| formula | symmetry | case | functional | result | measured |
|---|---|---|---|---|---|
| AgCrP<sub>2</sub>Se<sub>6</sub> | C2 | - | PBE | cell volume per atom 27 Å³ per atom | - |
| K2BaSrAs2 | Pmc21 | - | r²SCAN+rVV10 | cell volume per atom 35 Å³ per atom | - |
| NaSmS2 | P-3m1 | - | vdW-DF-cx | heat of formation -1.8 eV per atom | - |
| BaNi<sub>6</sub>N<sub>2</sub> | Fd-3m | - | the learned potential PET-OMATPES, at its own relaxed structure and not DFT's | volume V after geometry optimisation with a machine-learned force field 13.65 Å³ per atom; formation energy ΔE<sub>f</sub> with structures relaxed and evaluated by a machine-learned interatomic potential -0.105 eV per atom; ΔE<sub>MLIP</sub> vs. competing phases (all phases MLIP-relaxed) 124 meV atom⁻¹ | - |
| OsO<sub>3</sub> | P6/mmm | - | r2SCAN | net magnetic moment μ 0.0 μB per atom | - |
| UAuGe | P6<sub>3</sub>/mmc | - | r2SCAN | heat of formation -0.5 eV per atom | - |
| scacchite (MnCl2) | R-3m | double counting: following, kelvin: 600 | PBEsol+DMFT at 600 K, paramagnetic | paramagnetic DFT+DMFT gap 5.0 eV; largest screened local moment along one axis from paramagnetic DMFT 4.9 Bohr magnetons; largest single-axis instantaneous local moment from dynamical mean-field theory 4.88 Bohr magnetons | - |
| RbIn2SbO6 | C2/m | - | r2SCAN | heat of formation -1.8 eV per atom | - |
| KMgCuC4 | P4222 | - | HSE06 | computed minimum direct energy gap 1.88 eV | - |
| Zr<sub>3</sub>Al<sub>3</sub>C<sub>5</sub> | R3m | - | r2SCAN | shear elastic modulus 156 GPa; modulus of elasticity 373 GPa | Zr3Al3C5 (P63/mmc): shear modulus = 157 GPa (ceramic), Young's modulus = 374 GPa (ceramic) |
| KSi<sub>2</sub>O<sub>3</sub>N | Ama2 | - | PBE | cell volume per atom 14 Å³ per atom | - |
| SrFeAlO<sub>4</sub> | C2/m | - | r²SCAN+U+rVV10 | maximum local magnetic moment 3.90 Bohr magnetons; magnetic polarization J 0.00 T; energy by which FM order is favored over the best competing order -69 meV per magnetic atom | - |